First-principles data

crystal & case & theory & remark & result \\
\hline
Ta(N(CH3)2)3(NH3) adsorbed on N-terminated ε-TaN(10-11) & - & RPBE//rev-vdW-DF2 & the same calculation in rev-vdW-DF2 missed its lab check & formation energy relative to Ta(s), CH$_4$(g), NH$_3$(g) and H$_2$(g) 5.21 eV \\
adsorbed zinc cluster of 4 atoms on clean α-Al$_2$O$_3$(0001) & most stable configuration found, no reaction with the surface & HSE06+D3(BJ)//r2SCAN+rVV10 & the same calculation in r2SCAN+rVV10 missed its lab check & energy released per atom on forming the adsorbed cluster from free gas-phase atoms (positive if exothermic) 0.78 eV; dissociation energy into adsorbed 2-atom and 2-atom clusters 0.78 eV \\
amorphous InGaZnO$_4$ & Ga atom (with a share of the trapped electrons; neighbours O at 1.96, 2.04, 2.10 and 2.20 Å; nearest metal In at 2.74 Å; 3.24 Å from the defect) at interstitial H (charge -1; as a hydroxyl; nearest metals Ga at 2.5 Å, Ga at 2.7 Å, In at 2.8 Å, Ga at 3.2 Å and Zn at 3.2 Å) & r²SCAN & not checked against measurements; a learned potential made the glass; it may ionize in a larger cell; metals trap two of the electrons, and in HSE06 such forms are almost never as stable as charge +1; includes a lasting rearrangement of the glass; without the cell's charged background, about 0.2 eV higher per unit of positive charge; with the core hole its sign may differ & initial-state chemical shift of the Ga 1s binding energy from its mean in the defect-free film 0.40 eV; initial-state chemical shift of the Ga 1s XPS binding energy from the same atom's defect-free value -0.09 eV \\
K adatom on substrate-free graphene with a V$_2$ (divacancy) defect & - & rev-vdW-DF2 on r2SCAN+rVV10 geometries & the same calculation in r2SCAN+rVV10 missed its lab check & binding energy at the most stable site, relative to the free atom (positive = bound) 2.17 eV; energy of the transition state for crossing the sheet, with the free atom as zero 4.97 eV; relative energy of the deepest site (zero: adatom on pristine sheet) -0.92 eV; energy of the penetration transition state referenced to the adatom on the pristine sheet 6.21 eV \\
isolated Sn atom on suspended single-layer h-BN with a V_B defect whose 3 nearest-neighbour atoms are replaced by O & in its adsorbed configuration & r2SCAN+rVV10 & - & Sn Bader charge 0.06 e; Hirshfeld magnetic moment of Sn 1.69 μ_B; net spin moment 2 μ_B; minimum Sn–O distance 2.95 Å \\
hydroxylated monoclinic HfO2(-111), with 2.3 terminal OH and 2.3 bridging OH per nm² & surface Hf atom (bonded to 6 O, and to O of the adsorbate; 1.6 Å below the adsorbate-free surface's top heavy atom) beside the adsorbed product of the step O-SiMe2(NMe2)* + H2O → O-SiMe2(OH)* + HNMe2 (earlier: SiMe2(NMe2)2 binds at O-H and loses NMe2 as HNMe2), coverage 0.76 per nm² & HSE06 ΔSCF on r2SCAN+rVV10 geometries & its lab check passed, but had no case like this; the product may have lower forms; less sure for a transition metal in a compound & XPS chemical shift of Hf 4f7/2 from the substrate component 0.27 eV \\
an O vacancy near the interface of amorphous HfO2 on amorphous InGa3Zn2O8 & 1.0 Å into the amorphous HfO2 from interface 1, total charge +1, reaction: H in the O vacancy → the vacancy + H on a nearby anion & HSE06 + transition-state theory with a kT/h prefactor & one path at one site in one model; not checked against measurements & base-10 logarithm of the zero-point-corrected forward rate in s⁻¹ at 125 °C -17.7; base-10 logarithm of the zero-point-corrected forward rate in s⁻¹ at 400 °C -5.0 \\
gas-phase dissociative electron attachment e⁻ + SiMe3(OH) → SiMe2(OH)⁻ + CH3 & - & ωB97M-V//ωB97X-D3(BJ) & not checked against measurements & thermochemical reaction threshold ΔE(0 K) 3.05 eV \\
amorphous 4:2:3 indium-gallium-zinc oxide & O atom (bonded to 2 In and 2 Zn; 2.70 Å from the defect) at interstitial H (charge -1; as H on metal; nearest metals Zn at 1.6 Å, Zn at 2.0 Å, Ga at 2.5 Å, In at 3.2 Å and In at 3.2 Å) & r²SCAN & such values missed their lab check; a learned potential made the glass; usually not the lowest form at this charge & oxygen-17 quadrupolar coupling C_Q 2.70 MHz; quadrupolar asymmetry 0.37 \\
gallium nitride (GaN) & Pd interstitial (Pd$_\text{i}$) & r2SCAN with HSE06 band edges & a lower state may be missing; less sure for a partly filled d or f shell; a charge may not be stable; an unsure finite-size correction; the host's gap may be too narrow & (+2/+3) CTL above the VBM 0.09 eV; (+2/+3) CTL below the CBM 3.13 eV \\
single Fe atom on freestanding monolayer 1H-WSe$_2$ with a V_W defect & adsorption geometry, approach from the underside & r2SCAN+rVV10 & this method missed its lab check & height above the mid-plane of the sheet 0.00 Å \\
aqueous oxidation of the Si-Si bond of Si(OSiH3)(SiH3)(OH)-SiH3 (a cluster model of silicon with oxygen) by peracetic acid & 1 M etchant, +3 explicit H2O, multi-step oxidation & ωB97M-V/C-PCM//B3LYP-D4 & this method missed its lab check; the change with temperature is unreliable & log10 of the pseudo-first-order Eyring rate constant per bond in s⁻¹ at 80 °C and 1 mol/L etchant -2.0 \\
gas-phase dissociative electron attachment e⁻ + Htfac → CH3C(O)CHCCF3⁻ + OH & parent molecule: trifluoroacetylacetone (enol) & ωB97M-V//ωB97X-D3(BJ) & not checked against measurements & thermochemical reaction threshold ΔE(0 K) 2.48 eV \\
interstitial H in amorphous In-Ga-Zn oxide (In:Ga:Zn = 1:3:6) & 154-atom sample no. 7, Fermi level at the conduction band minimum, against ½H2 & HSE06 (relaxed in HSE06) & a learned potential made the glass; not checked against measurements; includes a lasting rearrangement of the glass & lowest formation energy over all sites for a hydroxyl next to two trapped electrons at charge -1 -0.10 eV \\
reaction TaCl$_4$(NH$_2$)(g) + e⁻ → TaCl$_3$(NH$_2$)(g) + Cl⁻(g) & - & r2SCAN-D4//ωB97X-D3(BJ) & not checked against measurements & thermochemical reaction threshold ΔE(0 K) 0.49 eV \\
reaction RuO(chd)* → Ru(chd)* + O* on Ru(0001) & chd: 1,3-cyclohexadiene & harmonic transition-state theory on r2SCAN+rVV10//rev-vdW-DF2 & the same calculation in rev-vdW-DF2 missed its lab check on barriers; the barrier may be far too high, as the path may not begin at the reactant's lowest pose & log10(k$_1$/s⁻¹), forward step, T = 200 °C 6.9; log10(k$_1$/s⁻¹), forward step, T = 300 °C 8.1; log10(k$_1$/s⁻¹), forward step, T = 400 °C 8.9; log10 of the backward rate constant in site⁻¹ s⁻¹ at 300 °C and unit coverages 6.0 \\
Re (0001) surface, no adsorbates & etch step HBr(g) → Br (on 3 Re) + H (on 3 Re) (HBr breaking its H-Br bond), 1.05 nm² surface cell & r2SCAN+rVV10 & not checked against measurements & reaction energy referenced to the separated reactants -2.93 eV \\
Be-doped, O-deficient tetragonal Hf$_{0.5}$Zr$_{0.5}$O$_2$ (P42/nmc) with Be on 3.12% of cation sites and compensating vacancies on 1.56% of O sites & +2% biaxial strain relative to the polar phase's (001) plane, lowest-energy orientation for this phase, one Zr$_{16}$Hf$_{15}$BeO$_{63}$ SQS cell & r2SCAN+rVV10 & the tetragonal cell is distorted, and is tetragonal only on average & mean Born charge of beryllium 2.01 e; mean Born charge of hafnium 5.18 e; mean Born charge of zirconium 5.26 e; mean Born charge of oxygen -2.60 e \\
bare Cu(111) & methoxo(methyl)bis(methylcyclopentadienyl)hafnium adsorbed on a full inhibitor layer of butanethiol (bound by BuSH → C4H9S* + ½ H2; 6.1 per nm²), less one molecule per cell,, 1.48 nm² cell & rev-vdW-DF2//r2SCAN+rVV10 & not checked against measurements & energy change on adsorption of the intact molecule (negative if bound) -0.59 eV \\
gaseous CHI & name: iodomethylene & ωB97M-V//ωB97X-D3(BJ) & a ground state's spin is unsure & spin degeneracy of the electronic ground state 1 \\
gaseous HfCp(OMe)2 & name: (cyclopentadienyl)dimethoxohafnium & ωB97M-V//ωB97X-D3(BJ) & more diffuse functions might bind the anion more; the ion is at best metastable & Hf(5d) character of the attached electron's orbital at the anion's equilibrium geometry 50 %; Hf(6s) character of the attached electron's orbital at the anion's equilibrium geometry 32 %; C(2p) character of the attached electron's orbital at the anion's equilibrium geometry 9 %; excess-electron orbital weight outside the occupied free-atom shells (relaxed anion) 8 %; RMS radius of the excess-electron orbital in the relaxed anion 2.5 Å \\
gaseous SiMe3(OPh) & name: trimethyl(phenoxy)silane & B2GP-PLYP-D3(BJ)//ωB97X-D3(BJ) & not checked against measurements & vertical IE 8.57 eV; adiabatic ionisation energy 7.96 eV \\
Σ43 (335)[1-10] symmetric tilt grain boundary in rock-salt MgO & - & r²SCAN & not checked against measurements & work of separation W$_{sep}$ to relaxed, clean crystal surfaces 5.51 J/m^2; perfect-crystal cleavage energy for the planes of the boundary 8.01 J/m^2 \\
Si(001)-(2×1) with all other surface sites capped by H & reaction PH3(g) → PH2* + H* (dissociative adsorption; PH2 goes to the Si atom and H to the Ge atom) at the two atoms of one dimer (bare Si and bare Ge), 2.36 nm² surface cell & transition-state theory on r2SCAN+rVV10 & this method missed its lab check on barriers & base-10 logarithm of the rate constant (s⁻¹) at 1000 °C, with the adsorbed state as the initial state 10.0 \\